Calculated properties

With GGA-PBEsol, we obtain for Nb₄AsP₃ (Pmm2) (in-plane biaxial strain of -2%, (001)-oriented, i.e. {001} in the tetragonal setting) an electronic DOS in a window of about ±0.4 eV centered on the Fermi energy of 0.283 states/eV per atom.
With GGA-PBEsol, we obtain for Fe substituting for Ga (site 4 of 4) in Ga4Te3S (P1) (1 in 16) (remark: doubtful: the moment doesn't fit the electron count, so bands are partly filled on this k-mesh) a M_tot per cell of 4.35 Bohr magnetons and a maximum site-projected spin moment of 3.098 Bohr magnetons.